First-principles data

AlCu2Mg9Pd4 (#1), short dopant–dopant distance by HISS -> density of states within about 0.4 eV of the Fermi level 0.272 states/eV per atom
Al3W (#25), neutral aluminum vacancy (site 3 of 3), periodic cell with 32 atoms by optB86b-vdW -> density of states within about 0.4 eV of the Fermi level 0.368 states/eV per atom
In3Se4 (#166), indium-site iron (3-fold site), 1-in-12 replacement by r2SCAN+rVV10 (remark: doubtful: the run may have ended in a false, metastable or unconverged electronic or spin state) -> density of states within about 0.4 eV of the Fermi level 0.212 states/eV per atom, spin polarisation near the Fermi level -41.83 %, net spin moment of the cell 4.011 μB
LaSc2O4 (Fd-3m), neutral Sc vacancy, 56-atom cell by r²SCAN -> density of states within about 0.4 eV of the Fermi level 0.320 states/eV per atom
S2Ta (#166), sulfur-site germanium (site 1 of 2), Ge doping level: 25% by r2SCAN+rVV10 -> density of states within about 0.4 eV of the Fermi level 0.469 states/eV per atom
HfN3Ti2 (#129), nitrogen-site oxygen (next to 6 Ti), 1-in-24 replacement by GGA-PBEsol -> density of states within about 0.4 eV of the Fermi level 0.387 states/eV per atom
Sr2AgZn (P4/mmm) by GGA-PBEsol -> density of states within about 0.4 eV of the Fermi level 0.726 states/eV per atom
C2SiV4 (#63), neutral silicon vacancy, periodic cell with 42 atoms by HSE06 -> density of states within about 0.4 eV of the Fermi level 0.423 states/eV per atom
Ge3Ta2Zr3 (#193), zirconium-site manganese, 1-in-12 replacement by GGA-PBEsol -> density of states within about 0.4 eV of the Fermi level 0.559 states/eV per atom, spin polarisation near the Fermi level -2.94 %, net spin moment of the cell 4.141 μB, largest spin moment on one atom 3.485 μB
Ga2OY4 (#139) by LDA -> density of states within about 0.4 eV of the Fermi level 0.588 states/eV per atom
CoMg2RhSb2 (#15), rhodium-site iron, 1-in-4 replacement by GGA-PBEsol -> density of states within about 0.4 eV of the Fermi level 0.620 states/eV per atom, spin polarisation near the Fermi level -1.49 %, net spin moment of the cell 4.436 μB, largest spin moment on one atom 1.705 μB
C3Hf2Nb (#164) by vdW-DF-cx -> density of states within about 0.4 eV of the Fermi level 0.256 states/eV per atom
Cu3Ga4IrSr2 (#115), neutral copper-on-gallium antisite (site 3 of 3), periodic cell with 30 atoms by HSE06 -> density of states within about 0.4 eV of the Fermi level 0.388 states/eV per atom
InSbSn (#156) by r²SCAN (remark: doubtful) -> density of states within about 0.4 eV of the Fermi level 0.455 states/eV per atom
Al2Pt3Sc (#194) by GGA-PBEsol -> density of states within about 0.4 eV of the Fermi level 0.291 states/eV per atom, shear modulus (Hill average) 77.43 GPa, Young's modulus (Hill average) 202.1 GPa, elastic constant C11 304.6 GPa, elastic constant C12 136.6 GPa, elastic constant C13 108.7 GPa
Ba3Rh4Sn4 (I-42m) by HSE06 -> density of states within about 0.4 eV of the Fermi level 0.443 states/eV per atom
T2-B2SiTa5, neutral boron self-interstitial, periodic cell with 32 atoms by GGA-PBEsol -> density of states within about 0.4 eV of the Fermi level 0.309 states/eV per atom
AgMnS4Ti (#74), titanium-site indium, 1-in-4 replacement by AM05 -> density of states within about 0.4 eV of the Fermi level 0.492 states/eV per atom, net spin moment of the cell 0.051 μB, largest spin moment on one atom 2.867 μB
Al3CuGa4La2 (#21), gallium-site tin (site 2 of 3), 1-in-12 replacement by GGA-PBEsol -> density of states within about 0.4 eV of the Fermi level 0.347 states/eV per atom
Ca2Pt3InGa4 (C222) by GGA-PBEsol -> density of states within about 0.4 eV of the Fermi level 0.446 states/eV per atom
S5Se3Sn3W (#8), sulfur-site arsenic (site 1 of 3), 1-in-10 replacement by r²SCAN -> density of states within about 0.4 eV of the Fermi level 0.268 states/eV per atom
AgBa2In4Zn3 (#21) by HISS -> density of states within about 0.4 eV of the Fermi level 0.448 states/eV per atom
Sc2GeTe (R-3m), neutral Sc-on-Ge antisite, 28-atom cell by r²SCAN -> density of states within about 0.4 eV of the Fermi level 0.494 states/eV per atom
CHfRu3 (#221), carbon-site phosphorus, 1-in-8 replacement by GGA-PBEsol -> density of states within about 0.4 eV of the Fermi level 0.341 states/eV per atom